crystal	space group	case	method	remark	energy of formation [eV]
hexagonal HfPtAl	P-62c	neutral vacancy on the Al sublattice, 36-atom cell, μ_i = μ_i(pure element)	hybrid DFT (HSE06)	doubtful: it includes the strain energy of another functional's geometry	3.11
orthorhombic NbRuFePt	Pmmm	neutral Ru on the Nb site, 32-atom cell, μ_i = μ_i(pure element)	PET-OMat-S (machine-learned potential)	-	1.78
monoclinic Nb4AsP3	Cm	neutral As on the P site (site 5 of 6), 32-atom cell, μ_i = μ_i(pure element)	DFT (r2SCAN)	-	0.66
triclinic AgSnF6	P-1	neutral F self-interstitial, 32-atom cell, μ_i = μ_i(pure element)	PET-MAD-S 1.6 (machine-learned potential)	-	0.36
orthorhombic Pb4S3Se	Cmmm	neutral vacancy on the Se sublattice, 32-atom cell, μ_i = μ_i(pure element)	hybrid DFT (HSE06)	doubtful: it includes the strain energy of another functional's geometry	2.43
monoclinic TaW3S7Se	Cm	neutral W self-interstitial, 24-atom cell, μ_i = μ_i(pure element)	DFT (LDA)	doubtful: it includes the strain energy of another functional's geometry	1.27
TaWN	P31m	neutral N vacancy (site 2 of 2), 27-atom cell, from the pure elements	MS-PBEl	doubtful: it includes the strain energy of another functional's geometry	1.46
tetragonal ScIrCoB2	I-4m2	neutral vacancy on the Co sublattice, 25-atom cell, μ_i = μ_i(pure element)	AM05	doubtful: it includes the strain energy of another functional's geometry	2.56
PdAg15	P-6m2	neutral Ag vacancy (site 1 of 5), 32-atom cell, Ag-rich	rMS-RPBEl	doubtful: it includes the strain energy of another functional's geometry	0.73
CaLaPt4Sn2	P-6m2	neutral Ca interstitial, 32-atom cell, from the pure elements	DFT-PBEsol	-	0.47
tetragonal RuRhCo	I4mm	neutral vacancy on the Ru sublattice, 27-atom cell, μ_i = μ_i(pure element)	r2SCAN+rVV10	doubtful: it includes the strain energy of another functional's geometry	1.83
V2O5	Fdd2	neutral O vacancy (site 2 of 3), 28-atom cell, O-rich	DFT-PBEsol	-	5.16
trigonal Cs2BiF6	P-3m1	neutral vacancy on the Cs sublattice, 27-atom cell, μ_i = μ_i(pure element)	DFT (r2SCAN)	doubtful: a missing or small moment may come from starting with too little spin, or none	5.02
SiGe	P21/m	neutral Ge vacancy (site 1 of 3), 48-atom cell, Ge-rich	N12	doubtful: it includes the strain energy of another functional's geometry	4.32
BaCaCdSb2	Cmc21	neutral Cd interstitial, 30-atom cell, from the pure elements	DFT (LDA)	doubtful: it includes the strain energy of another functional's geometry	0.62
monoclinic Sn2Pt2S5Se3	Pm	neutral vacancy on the S sublattice (site 5 of 5), 24-atom cell, μ_i = μ_i(pure element)	r2SCAN+D3(BJ)	-	2.37
tetragonal MgMnAu14	P4/mmm	neutral vacancy on the Au sublattice (site 2 of 5), 32-atom cell, μ_i = μ_i(pure element)	r2SCAN+rVV10	doubtful: it includes the strain energy of another functional's geometry	0.67
tetragonal Ca2ScPd4Ge3	P-4m2	neutral Ge on the Pd site (site 1 of 3), 30-atom cell, μ_i = μ_i(pure element)	hybrid DFT (HSE06)	doubtful: it includes the strain energy of another functional's geometry	1.23
rhombohedral Sc4RhPd2In	R-3m	neutral In on the Pd site, 32-atom cell, μ_i = μ_i(pure element)	r2SCAN+rVV10	-	0.94
monoclinic Cs2BeO2	C2/m	neutral H in an interstitial position, 30-atom cell, μ_i = μ_i(pure element)	DFT-PBEsol	doubtful	1.28
monoclinic ZrTa5C6	P2/m	neutral vacancy on the C sublattice (site 3 of 4), 24-atom cell, μ_i = μ_i(pure element)	DFT (r2SCAN)	-	0.89
orthorhombic PtPdSi	Pnma	neutral vacancy on the Si sublattice, 24-atom cell, μ_i = μ_i(pure element)	DFT (r2SCAN)	-	2.65
orthorhombic Mn6Co5Ni	Immm	neutral vacancy on the Mn sublattice (next to 6 Co and 2 Ni), 24-atom cell, μ_i = μ_i(pure element)	PET-OMat-S (machine-learned potential)	-	2.31
orthorhombic cadmium orthostannate	-	neutral Al in an interstitial position, 28-atom cell, μ_i = μ_i(pure element)	DFT (LDA)	doubtful: it includes the strain energy of another functional's geometry	0.13
Co2Ga2Sn	P-3m1	neutral Ga vacancy, 30-atom cell, from the pure elements	MACE-MPA-0 (machine-learned potential)	-	2.01
tetragonal Pd5BiSe	P4/mmm	neutral vacancy on the Bi sublattice, 28-atom cell, μ_i = μ_i(pure element)	DFT (LDA)	doubtful: it includes the strain energy of another functional's geometry	3.10
Na3Ca2BiO6	Fddd	neutral Ca interstitial, 24-atom cell, from the pure elements	hybrid DFT (HSE06)	doubtful: it includes the strain energy of another functional's geometry	-1.74
NiTeS	-	neutral vacancy on the S sublattice in a sheet, 36-atom cell, μ_i = μ_i(pure element)	GAM	doubtful: it includes the strain energy of another functional's geometry	-0.96
orthorhombic Lu5Ga3O	Fmmm	neutral vacancy on the Lu sublattice (4-fold site), 36-atom cell, μ_i = μ_i(pure element)	rev-vdW-DF2	doubtful: it includes the strain energy of another functional's geometry	2.34
Ga3Al5As8	Cm	neutral Ga interstitial, 64-atom cell, from the pure elements	DFT-PBEsol	doubtful	2.35
Ba2OsHO6	Cm	neutral O vacancy (site 1 of 5), 30-atom cell, from the pure elements	DFT (r2SCAN)	not the ground state	3.49
rhombohedral In4Al4PAs7	R3m	neutral vacancy on the Al sublattice (site 3 of 4), 48-atom cell, μ_i = μ_i(pure element)	SevenNet-l3i5+D3(BJ) (machine-learned potential)	-	2.05